Calculated properties

With HSE, we obtain for FeZr3F15 in R-3c a calculated lowest direct bandgap of 5.86 eV.

Calculations on CsHgF5 in Imma with r²SCAN yield a calculated density of 4.91 g/cm³.

Calculations on CsCrO3Cl in Pnma, #62 with HSE yield a calculated lowest direct bandgap of 4.41 eV and a calculated band gap with SOC of 4.39 eV.

With r²SCAN+rVV10, we obtain for Cs3CaGe2Cl9 in P-3m1 an energy spacing of the two uppermost valence bands of 1.89 eV.

Calculations on C4H2N2NiO5S in P21 with r²SCAN+rVV10 yield a 2p-projected electron count per N site in the occupied bands of 3.6, an occupied N 2p band center relative to the valence band maximum of -5.24 eV, a 1s-projected electron count per H site in the occupied bands of 0.4, an occupied H 1s band center relative to the valence band maximum of -7.72 eV, a 3p-projected electron count per S site in the occupied bands of 3.1 and an occupied S 3p band center relative to the valence band maximum of -4.57 eV.

With r²SCAN, we obtain for intermetallic Ca$_{2}$Mg$_{3}$Au$_{2}$Al in Cm a zz component of the Al electric-field-gradient tensor in its principal axis system of 0.97 ×10²¹ V/m², a quadrupole asymmetry parameter for aluminum of 0.71, a magnitude of C$_{Q}$(Al) of 3.45 MHz and a highest Al NQR frequency of 0.958 MHz.

Calculations on Na$_{4}$CaGe$_{2}$Se$_{6}$ in C2 with r²SCAN+rVV10 yield an electron effective mass along an axis tilted 8 degrees from [101] of 0.46 m_0, an electron effective mass along the b axis of 0.58 m_0 and a [10$\bar{1}$]-direction electron mass of 3.7 m_0.

With r²SCAN, we obtain for barium indium rhenium oxide (Ba$_{2}$InReO$_{6}$) in Fm$\bar{3}$m a highest O NQR frequency of 1.27 MHz.